Calculated properties

Q: What does r²SCAN give for La4CoAl (P21/m)?
A: The net magnetization is 0.1 μB/atom.

Q: What does r²SCAN give for Mn₂Ni₉Pd (P4/mmm)?
A: The net magnetization is 1.2 μB/atom.

Task: estimate the r2SCAN+U result for Ba₂Ni₃Fe₈Sb₂O₂₂ (C2/m).
Answer: net magnetization 0.5 μB/atom

Q: What does r2SCAN+U+rVV10 give for CsCrVI₆ (P312)?
A: The net magnetization is 0.7 μB/atom.

Q: What does r2SCAN+U give for Sr₃Fe₂TeO₉ (P3̄m1)?
A: The net magnetization is 0.0 μB/atom.

Task: estimate the r²SCAN result for AgBe₂Cl₆ (C2/c).
Answer: net magnetization 0.1 μB/atom

Q: What does r2SCAN+U give for UNb₂O₇ (Cmcm)?
A: The net magnetization is 0.2 μB/atom.

Q: What does r²SCAN give for Sc₅Co₂ (C2/c)?
A: The net magnetization is 0.0 μB/atom.

Q: What does r²SCAN give for PuZnPN (R3̄m)?
A: The net magnetization is 1.0 μB/atom.

Task: estimate the r²SCAN result for VNi12As3 (P4/mmm).
Answer: net magnetization 0.2 μB/atom

Q: What does r2SCAN+rVV10 give for C7H5FeNO5 (P21/c)?
A: The net magnetization is 0.2 μB/atom.

Task: estimate the r²SCAN result for CoNi₂Cu (Pmmm).
Answer: net magnetization 0.8 μB/atom

Q: What does r2SCAN+U give for CuFeAu2O6 (C2/c)?
A: The net magnetization is 0.0 μB/atom.

Q: What does r2SCAN+U give for CaNiF₅ (C2/c)?
A: The net magnetization is 0.0 μB/atom.

Task: estimate the r2SCAN+U result for PbCuCo₂F₈ (Cmmm).
Answer: net magnetization 0.0 μB/atom

Q: What does r2SCAN+rVV10 give for Rb₂YNpSe₄ (P2/m)?
A: The net magnetization is 0.5 μB/atom.

Q: What does r²SCAN give for CoPd₂Al₂ (Cmmm)?
A: The net magnetization is 0.0 μB/atom.

Q: What does r²SCAN give for La₂FeN₃ (C2/c)?
A: The net magnetization is 0.0 μB/atom.

Task: estimate the r2SCAN+rVV10 result for Cs₂CuBrCl₃ (I4mm).
Answer: net magnetization 0.1 μB/atom

Q: What does r²SCAN give for Hf₄CoGa₃ (Pmm2)?
A: The net magnetization is 0.0 μB/atom.

Q: What does r²SCAN give for FeNiZn (I4mm)?
A: The net magnetization is 1.0 μB/atom.

Q: What does r²SCAN give for Ti₆NiTe₂ (P6̄2m)?
A: The net magnetization is 0.0 μB/atom.

Q: What does r²SCAN give for V₂WP₃ (Pmc2₁)?
A: The net magnetization is 0.0 μB/atom.

Task: estimate the r²SCAN result for Zr2Ti (Pnma).
Answer: net magnetization 0.0 μB/atom

Q: What does r²SCAN give for NaNiUS₃ (Cmcm)?
A: The net magnetization is 0.2 μB/atom.

Q: What does r2SCAN+rVV10 give for CuAsBrCl₆ (P1)?
A: The net magnetization is 0.0 μB/atom.

Task: estimate the r2SCAN+rVV10 result for KCeFeS₃ (Cmcm).
Answer: net magnetization 0.0 μB/atom

Task: estimate the r2SCAN+U result for Sr₂Cr₂O₇ (C2/m).
Answer: net magnetization 0.0 μB/atom

Q: What does r²SCAN give for Ce(SH)2Cl (P21/m)?
A: The net magnetization is 0.0 μB/atom.

Q: What does r²SCAN give for VPd₉Ga₂ (P4/mmm)?
A: The net magnetization is 0.0 μB/atom.

Task: estimate the r²SCAN result for Mn₂PdPt₅ (Pbam).
Answer: net magnetization 1.2 μB/atom

Q: What does r²SCAN give for Sc₃Fe₄Ge₄ (Immm)?
A: The net magnetization is 0.0 μB/atom.